Calculated properties

MnFe4Pt3Co4 in No. 47 was studied in MACE-MPA-0 (machine-learned potential), where its cell volume per atom equals 13 Å^3/atom.